Simulation summary

* single Al adatom at an A step (with a square microfacet) of Zn(0001): r2SCAN+rVV10 (remark: this method missed its lab check on metal adatoms; the adatom is metastable, as it's lower once it enters or rearranges the surface) adatom binding energy at the foot of the step, relative to the free atom (negative if bound) -3.268 eV
* a single Ni adatom at a B step (with a triangular microfacet) of Zr(0001): r2SCAN+rVV10 (remark: this method missed its lab check on metal adatoms; the adatom is metastable, as it's lower once it enters or rearranges the surface; the slab's magnetism may be an artefact) adatom binding energy at the foot of the step, relative to the free atom (negative if bound) -5.179 eV
* single Sb adatom at an A step (with a square microfacet) of Ni(111): r2SCAN+rVV10 (remark: not checked against measurements) adatom binding energy at the foot of the step, relative to the free atom (negative if bound) -4.961 eV
* single Zn adatom at an A step (with a square microfacet) of Ag(111): DFT (PBEsol) (remark: the same calculation in r2SCAN+rVV10 missed its lab check on metal adatoms) adatom binding energy at the foot of the step, relative to the free atom (negative if bound) -1.649 eV
* single In adatom at an A step (with a square microfacet) of Hf(0001): RPBE (remark: the same calculation in r2SCAN+rVV10 missed its lab check on metal adatoms; the program warned about an electronic state; the slab's magnetism may be an artefact) adatom binding energy at the foot of the step, relative to the free atom (negative if bound) -2.943 eV
* adsorbed Ta monomer at a type-B step (triangular microfacet) on Rh(111): r2SCAN+rVV10 (remark: this method missed its lab check on metal adatoms; the adatom is metastable, as it's lower once it enters or rearranges the surface; the slab's magnetism may be an artefact) adatom binding energy at the foot of the step, relative to the free atom (negative if bound) -9.117 eV
* single Sb adatom at an A step (with a square microfacet) of Al(111): r2SCAN+rVV10 (remark: not checked against measurements) adatom binding energy at the foot of the step, relative to the free atom (negative if bound) -3.577 eV
* a single Zr adatom at a close-packed step of fcc Co(100): RPBE (remark: the same calculation in r2SCAN+rVV10 missed its lab check on metal adatoms) adatom binding energy at the foot of the step, relative to the free atom (negative if bound) -6.285 eV
* Pd monomer at a close-packed step on Ta(110): RPBE (remark: the same calculation in r2SCAN+rVV10 missed its lab check on metal adatoms) adatom binding energy at the foot of the step, relative to the free atom (negative if bound) -4.612 eV
* adsorbed Ta monomer at a type-B step (triangular microfacet) on Ru(0001): DFT (PBEsol) (remark: the same calculation in r2SCAN+rVV10 missed its lab check on metal adatoms) adatom binding energy at the foot of the step, relative to the free atom (negative if bound) -9.231 eV
* single Mg adatom at an A step (with a square microfacet) of Ti(0001): DFT (PBEsol) (remark: the same calculation in r2SCAN+rVV10 missed its lab check on metal adatoms) adatom binding energy at the foot of the step, relative to the free atom (negative if bound) -2.372 eV
* Bi monomer at a close-packed step on Mo(110): RPBE (remark: the same calculation in r2SCAN+rVV10 missed its lab check on metal adatoms) adatom binding energy at the foot of the step, relative to the free atom (negative if bound) -4.125 eV
* Zn monomer at a close-packed step on Au(100): r2SCAN+rVV10 (remark: this method missed its lab check on metal adatoms) adatom binding energy at the foot of the step, relative to the free atom (negative if bound) -2.209 eV
* single Au adatom at an A step (with a square microfacet) of Pt(111): DFT (PBEsol) (remark: the same calculation in r2SCAN+rVV10 missed its lab check on metal adatoms) adatom binding energy at the foot of the step, relative to the free atom (negative if bound) -3.948 eV
* a single Mo adatom at a B step (with a triangular microfacet) of Re(0001): RPBE (remark: the same calculation in r2SCAN+rVV10 missed its lab check on metal adatoms) adatom binding energy at the foot of the step, relative to the free atom (negative if bound) -5.237 eV